DFT results

Task: estimate the r2SCAN+rVV10 result for a 4-atom Ag cluster on the bare GaN(10-10) surface (most stable flat-lying geometry).
Answer: smallest Ag-Ag separation within the cluster 2.62 angstrom, shortest bond length to surface N 2.25 angstrom, cluster charge by Bader (QTAIM) partitioning 0.31 e, net Hirshfeld spin moment of the cluster 0.0 μ_B and energy to detach the cluster from the support with its shape held frozen (positive if bound) 4.53 eV

Task: estimate the r2SCAN+rVV10 result for the polar Pca2₁ phase of HfO2 doped with N on 3.12% of anion sites and compensated by vacancies on 1.56% of O sites (Hf32O61N2 supercell, cell shape and volume relaxed to zero stress) (remark: not checked against measurements).
Answer: a-axis length 5.227 angstrom, lattice parameter b 5.020 angstrom and c 5.062 angstrom

Q: What does r2SCAN+rVV10 give for one HF molecule in hydrogenated amorphous silicon (a-Si:H) containing 10% hydrogen (H12Si108 supercell) (passing through one cell's bottleneck, a ring of 10 Si, centre 2.02 Å from the closest atom of the undisturbed matrix, closest approach of H to Si 2.22 Å) (remark: a learned potential made the glass; bonds of the glass change; for the intact gas, which may also react with the glass; another electronic state may be lower; one of the path's saddles is unconfirmed, so the barrier may be too low)?
A: The diffusion jump length λ is 1.2 angstrom, the max. net displacement of a matrix atom in the diffusion jump is 1.4 angstrom, the energy barrier for that single jump from its higher-energy side at coarser settings is 0.41 eV and the ETS − E(deeper site) for that single hop at coarser settings is 1.39 eV.

Task: estimate the r2SCAN molecular dynamics result for the recoil ejection of O from the surface of α-cristobalite SiO2(101) with 4.9 single silanols per nm² (kick along the outward normal to the O atom, which has 2 O-Si bonds to the surface and lies 1.50 Å below the highest atom, 1.63 nm² cell at 0 K, one trajectory after a recoil of 12.07 eV).
Answer: force on O at 74.07 fs (positive back toward the surface) 0.17 eV/Å and force on O at 98.07 fs (positive back toward the surface) 0.07 eV/Å